We ran r²SCAN on strontium diazenide (#15) and found that its plasma frequency is 2.38 eV, its rms Fermi velocity is 4.92 ×10⁵ m/s, its resistivity times mean free path is 44.5 ×10⁻¹⁶ Ω m², its lowest plasma frequency is 0.37 eV, its highest plasma frequency is 3.47 eV and its resistivity times mean free path along best axis is 21.1 ×10⁻¹⁶ Ω m².
We ran r²SCAN on SrLaPd2P2 (#194) and found that its states at the Fermi level per eV per atom of its element (Sr 4d) is 0.098, its states at the Fermi level per eV per atom of its element (La 5d) is 0.20, its states at the Fermi level per eV per atom of its element (La 4f) is 0.040, its states at the Fermi level per eV per atom of its element (Pd 4d) is 0.18 and its states at the Fermi level per eV per atom of its element (P 3p) is 0.25.
When Ti2VCu (#123) is calculated with r²SCAN, the bulk modulus is 127 GPa.
We ran r²SCAN on the 193Ir Mössbauer spectrum of Ca2IrCuAl (#44) and found that its isomer shift against Ir metal (Ir) is 1.22 mm/s.
When TiRh5Zn2 (#139) is calculated with r²SCAN (remark: metallic, and in good metals electrons carry most of the heat), the bulk over shear modulus is 2.14, the longitudinal sound speed is 5.81 km/s, the transverse sound speed is 3.12 km/s, the mean sound speed is 3.48 km/s, the Debye temperature is 433 K and the minimum lattice thermal conductivity is 1.2 W/(m K).
When WIr (#123) is calculated with r²SCAN, the nearest neighbours (Ir–Ir) is 2.76 Å and the nearest neighbours (W–W) is 2.76 Å.
When C15H12CdN4O4 (#2) is calculated with r²SCAN+rVV10, the elastic constant (C44) is 12.3 GPa, the elastic constant (C55) is 16.3 GPa, the elastic constant (C66) is 6.7 GPa, the elastic constant (C14) is 2.9 GPa, the elastic constant (C15) is 8.3 GPa and the elastic constant (C16) is 2.2 GPa.
We ran r²SCAN on Pt7Ag6 (#166) and found that its interband ε2 (0.5 eV) is 103, its interband ε2 (0.75 eV) is 62, its interband ε2 (1 eV) is 44, its interband ε2 (1.25 eV) is 39, its interband ε2 (1.5 eV) is 26 and its interband ε2 (2 eV) is 19.
We ran r²SCAN on Zr3Au2Al (#123) and found that its field gradient Vzz (Al) is -2.74 ×10²¹ V/m², its field gradient's asymmetry (Al) is 0.00, its quadrupole coupling size (Al) is 9.70 MHz and its highest NQR line (Al) is 2.91 MHz.
When Zr4InC2Sb (P-6m2) is calculated with r²SCAN, the electrons per atom (filled shells, Zr 4d) is 2.9, the band centre from the Fermi level (filled shells, Zr 4d) is -2.65 eV, the electrons per atom (filled shells, In 5s) is 1.2, the band centre from the Fermi level (filled shells, In 5s) is -5.21 eV, the electrons per atom (filled shells, In 5p) is 2.2 and the band centre from the Fermi level (filled shells, In 5p) is -2.16 eV.
When La3Ir2Ge3 (#63) is calculated with r²SCAN, the permittivity at 633 nm (ε1) is 4.5 and the permittivity at 633 nm (ε2) is 15.
We ran r²SCAN+U+rVV10 on MnTeCl6 (#12) and found that its mean Bader basin volume (Mn) is 11.5 Å³, its mean Bader basin volume (Te) is 17.4 Å³ and its mean Bader basin volume (Cl) is 31.3 Å³.